HSE06 hybrid DFT run on Cs3H2F (I4/mmm), (110) facet, d_slab = 9.2 Å finished: CBM depth below vacuum = 0.58 eV
r2SCAN meta-GGA run on In4AlGa3S6Se2, sheet finished: CBM depth below vacuum = 4.00 eV
LDA+U run on MnS2O6F2 (P-3), sheet, 3 layers finished: CBM depth below vacuum = 2.64 eV
HISS+SOC run on BiSF (Pnma), two-dimensional (2D) nanosheet, 1 monolayer finished: CBM depth below vacuum = 4.37 eV
optPBE-vdW run on TiS2I2, sheet finished: CBM depth below vacuum = 5.22 eV
HSE06 hybrid DFT run on Ga4N2PAs (Cm), (010) facet, d_slab = 8.8 Å finished: CBM depth below vacuum = 4.23 eV
DFT-LDA run on MgGa2GeO6 (C2/c), (010) facet, d_slab = 10.4 Å finished: CBM depth below vacuum = 5.96 eV
TASK run on YBO2Se (Cmc21), (100) surface, 5.6 Å film finished: CBM depth below vacuum = 0.95 eV
r2SCAN meta-GGA run on Fr2HgF2Cl2 (I4/mmm), (001) facet, d_slab = 8.0 Å finished: CBM depth below vacuum = 2.80 eV
HSE06 hybrid DFT run on Ge2HfTiO6 (R3m), (11-20) facet, d_slab = 11.2 Å finished: CBM depth below vacuum = 2.37 eV
HSE06+D3(BJ) run on VSn2S2Se4 (Cm), two-dimensional (2D) nanosheet, 1 monolayer (remark: doubtful) finished: CBM depth below vacuum = 5.58 eV
DFT-LDA run on KCaBrI2 (P2_1/m), (010) facet, d_slab = 9.1 Å finished: CBM depth below vacuum = 2.11 eV
HSE06 hybrid DFT run on manganese disulfide (MnS2), two-dimensional (2D) nanosheet finished: CBM depth below vacuum = 4.94 eV
HSE06 hybrid DFT run on LiCaBi (Pnma), (001) surface, 12.6 Å film finished: CBM depth below vacuum = 1.99 eV
LAK run on SnGeSeTe (R3m), (11-20) facet, d_slab = 8.4 Å finished: CBM depth below vacuum = 3.89 eV
rVV10 run on UO2Br (Cmcm), two-dimensional (2D) nanosheet, 1 monolayer finished: CBM depth below vacuum = 5.74 eV